Calculated properties

crystal, theory, result
cubic TaIr3 (100) on top of tetragonal ZrSiS (001), r²SCAN+rVV10, ideal work of separation 2.55 J m-2; minimum distance across the interface d_min 2.34 Å; ΔΦ (TaIr3 relative to ZrSiS) 0.23 eV
Ag (111) on an OsB2 (210) (ruthenium diboride type) substrate, r²SCAN+rVV10, ideal work of separation 2.29 J m-2; metal–substrate work of adhesion Wa (not exceeding 2σ_metal) 2.29 J m-2; contact angle (CA) 32 degrees; interfacial separation 1.54 Å